- Sr3YRhO6 (R-3c): r²SCAN electric field gradient V_zz at Sr 4.39 ×10²¹ V/m², Sr quadrupolar asymmetry parameter η_Q 0.50, abs(C_Q) for Sr 32.4 MHz, highest pure quadrupole resonance frequency of strontium 5.28 MHz, electric field gradient V_zz at Y -16.1 ×10²¹ V/m², Y quadrupolar asymmetry parameter η_Q 0.00
- Sc3Hf3FeBi2 (P-62m): r²SCAN electric field gradient V_zz at Sc -3.24 ×10²¹ V/m², Sc quadrupolar asymmetry parameter η_Q 0.64, abs(C_Q) for Sc 17.3 MHz, highest pure quadrupole resonance frequency of scandium 3.54 MHz, electric field gradient V_zz at Hf 7.23 ×10²¹ V/m², Hf quadrupolar asymmetry parameter η_Q 0.03